Simulation summary

When Li<sub>4</sub>Hf<sub>3</sub>S<sub>8</sub> (space group R-3m, no. 166) is calculated with r2SCAN+rVV10, the magnetic moment is 0.0 μB per atom.
We ran r²SCAN on Ta3Au4 (space group I4/mmm) (remark: the magnetic order is undecided) and found that its magnetic moment is 0.0 μB per atom.